Calculated properties

amorphous Ga2O3, Ga atom (bonded to 4 O; 3.55 Å from the defect) at an O vacancy (charge 0; the missing O was bonded to 3 Ga; nearest metals Ga at 1.4 Å, Ga at 1.7 Å, Ga at 2.3 Å, Ga at 3.3 Å and Ga at 3.4 Å)
functional: DFT-r2SCAN
remark: not checked against measurements; a learned potential made the glass; includes a lasting rearrangement of the glass; with the core hole its sign may differ
Ga 1s binding energy shift without final-state effects, relative to the Ga average in the defect-free film: 0.14 eV
Ga 1s BE shift (initial state only, same atom, defective minus pristine): -0.28 eV

amorphous InGaO_x (In/Ga = 1/2), Ga atom (bonded to 4 O at 1.83 to 1.87 Å) (the higher in coupling of 2 such), non-defective cell, melt-quench realization 6
functional: r2SCAN with semicore states
remark: such values missed their lab check; a learned potential made the glass
⁷¹Ga QCC (C_Q): 16.4 MHz

gaseous SiCl(OSiH3), name: chloro(siloxo)silicon
functional: G0W0@ωB97X-D3(BJ)//ωB97X-D3(BJ)
binding energy of the occupied level numbered 7 from the HOMO, degenerate sets counted once: 14.6 eV
binding energy of the occupied level numbered 8 from the HOMO, degenerate sets counted once: 15.1 eV
binding energy of the occupied level numbered 9 from the HOMO, degenerate sets counted once: 16.8 eV
binding energy of the occupied level numbered 10 from the HOMO, degenerate sets counted once: 19.6 eV

clean m-ZrO2(001), etch step CF3I(g) → CF3 (on 1 O and 1 Zr) + I (on 2 Zr), with the surface's O-Zr formed (CF3I breaking its C-I bond), periodic surface cell, 1.07 nm² in area
functional: ωB97M-V//r2SCAN+rVV10
remark: not checked against measurements; the surface is metastable, as it has a lower form
pre-reaction adsorption energy, negative for a bound state: -0.71 eV
energy of reaction, separated reactants to product: -2.93 eV